{"formula": "a free-standing (001) film of 6 cation layers cut from monoclinic (P21/c) Hf0.5Zr0.5O2", "case": "Hf and Zr in alternate planes, with 2 × (O added as a peroxide) on each face per 27 Å² cell", "xc": "r²SCAN+rVV10", "remark": "not checked against measurements; the k-mesh can miss a band edge", "ionisation energy I measured to the upper of the slab's two vacuum levels [eV]": 7.60, "IP (surface with the lower vacuum level) [eV]": 7.57, "EA (higher-vacuum-level surface) [eV]": 4.36, "electron affinity χ at the face with the lower vacuum level [eV]": 4.33, "computed bandgap (counting any surface states) [eV]": 3.24}